DFT results

| Formula | Space group | System | Theory | Remark | On-site force constant of Ir (softest direction) [eV/Å²] | On-site force constant of Ir (intermediate direction) [eV/Å²] | On-site force constant of Ir (stiffest direction) [eV/Å²] |
|---|---|---|---|---|---|---|---|
| β-trisilicon tetranitride | P6<sub>3</sub>/m, No. 176 | substitutional Ir on the Si site, in the q = +1 charge state | HSE06 | its small supercell probably lowers the symmetry | 20.5 | 42.1 | 55.4 |
| w-aluminium nitride | - | substitutional Ir on the Al site, net charge: -1, number of unpaired electrons: 3 | r2SCAN | - | 8.7 | 8.7 | 12.2 |